Simulation summary

According to r2SCAN+rVV10, the reaction Si-N + HBr → Si-Br + H-N of one molecule with one Si-N bond in amorphous SiOCN with 11% H (modelled as Si40O40N18C10H14) (at one 1.78 Å bond picked as typical, with the attacked Si bonded to 1 O, 2 N and 1 C, and the leaving N to 3 Si at angles of 109° and 126° to the bond) (remark: this method missed its lab check on reaction energies; the glass is a bond-switching model; the attacked bond doesn't fully break) has a reaction free energy (25 °C, 1 bar of each gas) of 1.31 eV, a reaction free energy (400 °C, 1 bar of each gas) of 1.91 eV and a reaction free energy (900 °C, 1 bar of each gas) of 2.68 eV.

According to r2SCAN+rVV10, the reaction Si-O + HF → Si-F + H-O of one molecule with one Si-O bond in amorphous phase of Na2Si2O5 (attack on Si bonded to 4 O, cleaving one typical 1.61 Å bond to O that bridges 2 Si at 162°) (remark: this method missed its lab check on reaction energies; a learned potential made the glass; other bonds change too; the search is unsure in glasses with a metal) has a reaction free energy (25 °C, 1 bar of each gas) of 0.29 eV, a reaction free energy (400 °C, 1 bar of each gas) of 0.87 eV and a reaction free energy (900 °C, 1 bar of each gas) of 1.62 eV.